Formula, Case, Method, Remark, Result
a shorted capacitor of polar (Pca21) Hf0.5Zr0.5O2 (001) between Ti-ended TiN(111) electrodes, "8 cation planes thick, ordered alloy, rock-salt TiN strained to fit the film, abrupt single-domain model, polarization counted from cubic fluorite, with Hf in place of all the outermost cations at its top interface", TASK on r2SCAN+rVV10 geometries, not checked against measurements, "up-minus-down polarization difference in n-type SBH, averaged over both electrodes 0.41 eV"
polar o-phase (Pca21) Hf0.5Zr0.5O2(001) with RuAl(110) top and bottom contacts shorted together, "8 cation planes thick, ordered alloy, CsCl-type RuAl strained to fit the film, abrupt single-domain model, polarization counted from cubic fluorite, with 1 O removed for each outermost cation at its top interface", PBEsol on r2SCAN+rVV10 geometries, not checked against measurements; a band edge may be pinned at the Fermi level, "up-minus-down polarization difference in n-type SBH, averaged over both electrodes -0.65 eV"
orthorhombic (Pca2_1) ZrO2(001) ferroelectric capacitor with Ti-terminated TiN(111) electrodes at zero bias, "8 cation planes thick, rock-salt TiN strained to fit the film, abrupt single-domain model, polarization counted from cubic fluorite, with 1/2 O removed and 1/2 F added for each outermost cation at its top interface", RPBE on r2SCAN+rVV10 geometries, "not checked against measurements; a band edge is near the Fermi level in r2SCAN+rVV10, so carriers may spill into the film; electrons in the film probably pin an interface's barrier", "up-minus-down polarization difference in n-type SBH, averaged over both electrodes 0.25 eV"
zero-bias MIM junction of FE Hf0.5Zr0.5O2(001) (Pca2_1) with W(110) on both sides, "8 cation monolayers, chemically ordered alloy, epitaxially strained bcc W, ideal abrupt monodomain, nonpolar reference cubic fluorite, Nb substituted for the electrode metal in the plane next to the film at the top interface", PBEsol on r2SCAN+rVV10 geometries, not checked against measurements, "up-minus-down polarization difference in n-type SBH, averaged over both electrodes -0.24 eV; areal energy difference ΔE/A (polarised up minus polarised down) 0.62 J m-2"